Calculated properties

r²SCAN gives cubic WCo₇ in Fm3̄m an absorptive part of the interband relative permittivity at 3 eV of 22 and an absorptive part of the interband relative permittivity at 5 eV of 5.9.
r²SCAN predicts that tetragonal SrAu₂P in I4̄m2 has an absorptive part of the interband relative permittivity at 0.5 eV of 9.3, an absorptive part of the interband relative permittivity at 0.75 eV of 5.5, an absorptive part of the interband relative permittivity at 1 eV of 3.6, an absorptive part of the interband relative permittivity at 1.25 eV of 3.3, an absorptive part of the interband relative permittivity at 1.5 eV of 4.5 and an absorptive part of the interband relative permittivity at 2 eV of 4.5.
r²SCAN predicts that orthorhombic Mn₃Fe in Cmcm has an absorptive part of the interband relative permittivity at 0.5 eV of 53, an absorptive part of the interband relative permittivity at 0.75 eV of 48, an absorptive part of the interband relative permittivity at 1 eV of 38, an absorptive part of the interband relative permittivity at 1.25 eV of 32, an absorptive part of the interband relative permittivity at 1.5 eV of 30 and an absorptive part of the interband relative permittivity at 2 eV of 27.
r²SCAN predicts that orthorhombic Zr₂ZnIn₃ in Cmmm has an absorptive part of the interband relative permittivity at 3 eV of 18 and an absorptive part of the interband relative permittivity at 5 eV of 11.
r²SCAN gives orthorhombic Cu₃Al in Pnma an absorptive part of the interband relative permittivity at 3 eV of 13 and an absorptive part of the interband relative permittivity at 5 eV of 6.8.
r²SCAN predicts that trigonal LaNiPdAl in P3̄m1 has an absorptive part of the interband relative permittivity at 3 eV of 12 and an absorptive part of the interband relative permittivity at 5 eV of 5.9.
r²SCAN+rVV10 gives monoclinic Hf₂Te₃ in C2/m an absorptive part of the interband relative permittivity at 3 eV of 8.5 and an absorptive part of the interband relative permittivity at 5 eV of 8.7.
r²SCAN gives Nb2Ni9Al in P4/mmm an absorptive part of the interband relative permittivity at 3 eV of 22 and an absorptive part of the interband relative permittivity at 5 eV of 7.6.
r²SCAN gives Sc2Ni21B6 in Fm-3m an absorptive part of the interband relative permittivity at 0.5 eV of 94, an absorptive part of the interband relative permittivity at 0.75 eV of 80, an absorptive part of the interband relative permittivity at 1 eV of 55, an absorptive part of the interband relative permittivity at 1.25 eV of 29, an absorptive part of the interband relative permittivity at 1.5 eV of 24 and an absorptive part of the interband relative permittivity at 2 eV of 18.
r²SCAN predicts that tetragonal La₃Ru₂Cu in P4/mmm has an absorptive part of the interband relative permittivity at 0.5 eV of 54, an absorptive part of the interband relative permittivity at 0.75 eV of 42, an absorptive part of the interband relative permittivity at 1 eV of 41, an absorptive part of the interband relative permittivity at 1.25 eV of 35, an absorptive part of the interband relative permittivity at 1.5 eV of 29 and an absorptive part of the interband relative permittivity at 2 eV of 23.
r²SCAN gives cubic CaPt₄In in F4̄3m an absorptive part of the interband relative permittivity at 0.5 eV of 54, an absorptive part of the interband relative permittivity at 0.75 eV of 74, an absorptive part of the interband relative permittivity at 1 eV of 34, an absorptive part of the interband relative permittivity at 1.25 eV of 30, an absorptive part of the interband relative permittivity at 1.5 eV of 20 and an absorptive part of the interband relative permittivity at 2 eV of 29.
r²SCAN gives V3Fe in P4/mmm an absorptive part of the interband relative permittivity at 3 eV of 22 and an absorptive part of the interband relative permittivity at 5 eV of 10.
r²SCAN predicts that rhombohedral Ta₄WC₅ in R3̄m has an absorptive part of the interband relative permittivity at 3 eV of 6.8 and an absorptive part of the interband relative permittivity at 5 eV of 13.
r²SCAN predicts that ZrNi2Pt in I-4m2 has an absorptive part of the interband relative permittivity at 0.5 eV of 38, an absorptive part of the interband relative permittivity at 0.75 eV of 31, an absorptive part of the interband relative permittivity at 1 eV of 27, an absorptive part of the interband relative permittivity at 1.25 eV of 26, an absorptive part of the interband relative permittivity at 1.5 eV of 24 and an absorptive part of the interband relative permittivity at 2 eV of 23.
r²SCAN predicts that tetragonal Mg₂CuIn₈ in P4/mmm has an absorptive part of the interband relative permittivity at 0.5 eV of 159, an absorptive part of the interband relative permittivity at 0.75 eV of 99, an absorptive part of the interband relative permittivity at 1 eV of 52, an absorptive part of the interband relative permittivity at 1.25 eV of 41, an absorptive part of the interband relative permittivity at 1.5 eV of 39 and an absorptive part of the interband relative permittivity at 2 eV of 18.
r²SCAN predicts that tetragonal CaScPt₂Al in I4̄m2 has an absorptive part of the interband relative permittivity at 3 eV of 8.5 and an absorptive part of the interband relative permittivity at 5 eV of 6.1.